Computed values

Rb₂NbCl₆ (Fm3̄m, cubic), bismuth substitutional on niobium (BiNb), on 1 of 4 sublattice sites by vdW-DF3-opt1 => ΔE_sub 1.37 eV
Ba3AlO5 (I4/mcm), Zn substituting for Al, 1 in 8 by vdW-DF2 => ΔE_sub 6.35 eV
chalcopyrite silver aluminium sulfide, mercury substitutional on silver (HgAg), on 1 of 8 sublattice sites by optPBE-vdW (remark: doubtful: it includes the strain energy of another functional's geometry) => ΔE_sub 1.31 eV
HfNb3V2N6 (P3m1), Ti substituting for Hf, 1 in 4 by DFT (r2SCAN) (remark: doubtful) => ΔE_sub -0.48 eV
Mg5ZnO6 (R32), B substituting for Zn, 1 in 4 by r2SCAN+SOC => ΔE_sub 2.06 eV
CdAs2 (I4122), Na substituting for Cd, 1 in 8 by DFT (r2SCAN) => ΔE_sub 0.14 eV
NaCl-type tin(II) telluride, zirconium substitutional on tin (ZrSn), on 1 of 16 sublattice sites by hybrid DFT (HSE06) (remark: doubtful: it includes the strain energy of another functional's geometry) => ΔE_sub -0.03 eV
SnGe5S3Te3 (P1), Al substituting for Ge (site 3 of 5), 1 in 10 by DFT (r2SCAN) (remark: doubtful: it includes the strain energy of another functional's geometry) => ΔE_sub -0.48 eV